WSi2(110)/w-AlN(0001)/WSi2(110) heterostructure under short-circuit boundary conditions, 8 cation planes thick, tetragonal WSi2 strained to fit the film, abrupt single-domain model, polarized from bottom to top, with one N moved from the film's outermost layer into the electrode at the top interface, one per 75 Å², neutral cell, planes counted from the interface that the polarization points away from; r2SCAN+rVV10 (remark: not checked against measurements; an electrode reconstructed); out-of-plane polar displacement of cations relative to anions in cation layer 1: 0.57 Å; out-of-plane polar displacement of cations relative to anions in cation layer 2: 0.59 Å; out-of-plane polar displacement of cations relative to anions in cation layer 3: 0.59 Å; out-of-plane polar displacement of cations relative to anions in cation layer 4: 0.59 Å; out-of-plane polar displacement of cations relative to anions in cation layer 5: 0.59 Å; out-of-plane polar displacement of cations relative to anions in cation layer 6: 0.59 Å
O-deficient antipolar orthorhombic (Pbca) ZrO2 with 1.56% of the O sites vacant, uncompensated, Zr32O63 supercell in its lowest-energy orientation, clamped to the -2% biaxially strained (001) plane of the polar phase; r2SCAN+rVV10; crystal volume per cation-sublattice site: 33.71 Å³; in-plane film stress, averaged over the two in-plane directions (tensile > 0): 1.0 GPa
bond-switching model of amorphous SiO2 at normal density, reaction Si-O + HBr → Si-Br + H-O of one molecule with one Si-O bond, one representative site, d(Si–O) = 1.6 Å, ∠Si–O–Si = 147°, attacked Si bound to 4 O, leaving O to 2 Si; PBE0-D3(BJ) on r2SCAN+rVV10 geometries (remark: the glass is a bond-switching model; the attacked bond doesn't fully break); calculated supercell band gap at Γ in the product state: 6.23 eV
sapphire (Al2O3), C_O-Ca_Al complex, charge -1, spin 1, about C1 symmetry, nucleus: O with 3 Al at 1.81 to 1.98 Å and 1 Ca at 2.27 Å, 2.71 Å from the atom with the most spin; r2SCAN on HSE06 geometries (remark: in a test radical the isotropic part was over 25% off the all-electron value); isotropic ¹⁷O hyperfine constant A_iso: -13.8 MHz; axial component of the ¹⁷O hyperfine tensor, (A∥ − A_iso)/2: -4.55 MHz
amorphous In-Ga-Zn-O (In:Ga:Zn = 1:4:1), O atom (neighbours Ga at 1.83 Å (which has 4 O), Ga at 1.84 Å (3 O), In at 2.15 Å (5 O); 2.96 Å from the defect) at an O vacancy holding one H (charge 0; as H on metal; the missing O was bonded to 1 In and 2 Ga; nearest metals Ga at 1.7 Å, Ga at 1.9 Å, In at 2.4 Å, Ga at 3.4 Å and Zn at 3.5 Å); HSE06 on r2SCAN geometries (remark: a learned potential made the glass; it may ionize in a larger cell; this form is never the stable one in HSE06); s-like net spin within the atom's PAW radius: 0.008 electrons; α minus β p-electron population in the atom's PAW sphere: 0.039 electrons
amorphous InGaO_x (In/Ga = 1/5), O atom (bonded to 3 Ga; 2.02 Å from the defect) at an O vacancy (charge +2; the missing O was bonded to 3 Ga; nearest metals Ga at 1.7 Å, Ga at 2.1 Å, Ga at 2.2 Å, Ga at 2.5 Å and Ga at 3.3 Å); r2SCAN meta-GGA (remark: such values missed their lab check; a learned potential made the glass); electric quadrupole coupling constant C_Q of the O-17 nucleus: -2.41 MHz; EFG asymmetry parameter η: 0.89
clean rutile TiO2(110) surface, reaction Ti(SCH3)2* + CH3SH(g) → Ti(SCH3)3* + H* (on O) at a top Ti atom (originally bonded to 5 O), 1.15 nm² slab cell; HSE06-D3(BJ)//r2SCAN+rVV10 (remark: not checked against measurements; a state may be metastable; sensitive to the slab's thickness); reaction energy ΔE for taking up the ligand: -0.49 eV
RhAl(110)/w-AlN(0001)/RhAl(110) heterostructure under short-circuit boundary conditions, 8 cation planes thick, CsCl-type RhAl strained to fit the film, abrupt single-domain model, polarized from bottom to top, with one N moved from the film's outermost layer into the electrode at the bottom interface, one per 83 Å², neutral cell, planes counted from the interface that the polarization points away from; r2SCAN+rVV10 (remark: not checked against measurements; the electrode is strained by up to 6.4%; an electrode reconstructed); Fermi-level-referenced band shift from the defect at cation plane 1: -0.05 eV; Fermi-level-referenced band shift from the defect at cation plane 2: 0.01 eV; Fermi-level-referenced band shift from the defect at cation plane 3: 0.01 eV; Fermi-level-referenced band shift from the defect at cation plane 4: 0.01 eV; Fermi-level-referenced band shift from the defect at cation plane 5: 0.01 eV; Fermi-level-referenced band shift from the defect at cation plane 6: 0.02 eV